When hexagonal Rb-Hg-Bi compound RbHgBi (space group #194) is calculated with the RPA on a second structure type (on r2SCAN's orbitals), the relative energy of the half-Heusler form by the RPA is 194 meV per atom and the absolute RPA energy difference from the half-Heusler form is 194 meV per atom. When LiZrAs (space group P4/nmm) is calculated with the RPA on a second structure type (on r2SCAN's orbitals), the relative energy of the half-Heusler form by the RPA is 387 meV per atom and the absolute RPA energy difference from the half-Heusler form is 387 meV per atom. When hexagonal Rb-Ga-Sn compound RbGaSn (space group #194) is calculated with the RPA on a second structure type (on r2SCAN's orbitals), the relative energy of the half-Heusler form by the RPA is 308 meV per atom and the absolute RPA energy difference from the half-Heusler form is 308 meV per atom. We ran the RPA on a second structure type (on r2SCAN's orbitals) on hexagonal RbHgSb (rubidium mercury antimonide) (space group #194) and found that its relative energy of the half-Heusler form by the RPA is 266 meV per atom and its absolute RPA energy difference from the half-Heusler form is 266 meV per atom. We ran the RPA on a second structure type (on r2SCAN's orbitals) on tetragonal NiPdGe (nickel palladium germanide) (space group #129) and found that its relative energy of the half-Heusler form by the RPA is 239 meV per atom.